First-principles data

Cd-substituted SiGe (F-43m, 3.12% Cd occupancy on the Si site, 7.3×10²⁰ cm⁻³), atomically ordered alloy, neutral dopants on a regular lattice, r2SCAN cell of the dopant-free crystal, SOC off
functional: LAK on r2SCAN geometries
remark: not checked against measurements; its carriers are neither clearly free nor bound
CBM-referenced L-valley energy of the dopant-free host: 0.451 eV
doping-induced change in the conduction valley offset E_L − E_c: 0.018 eV